Formula  Symmetry  System  Theory  Valence band maximum below the vacuum level [eV]
monoclinic Tl₅Br₄I  C2/m  (100)-oriented surface, 13.5 Å film  HSE06  5.91